Computed values

compound & case & functional & remark & result \\
\hline
an O vacancy with added N near the interface of amorphous Al2O3 on amorphous InGaZnO4 & 2.4 Å into the amorphous InGaZnO4 from interface 1 & TASK & one site in one model; a metastable level in HSE06; the glass itself may hold the carrier; the same calculation in HSE06 missed its lab check & trap energy ET − EV for the 0/-1 transition, with respect to the a-InGaZnO4 valence band 0.75 eV \\
O vacancy with added NH near the interface of amorphous SiO2 on amorphous InGaZnO4 & depth in a-InGaZnO4 = 6.4 Å, relative to interface 1 & HISS & one site in one model; a metastable level in HSE06; the glass itself may hold the carrier; the passivant doesn't stay bonded at the defect; includes a wider rearrangement of the stack; an unsure charge correction; the same calculation in HSE06 missed its lab check & trap energy ET − EV for the +3/+2 transition, with respect to the a-InGaZnO4 valence band 2.93 eV \\